Simulation summary

r2SCAN predicts that a neutral zinc vacancy in a sheet of ZnBr2 (36-atom supercell) has an electron affinity of 5.60 eV.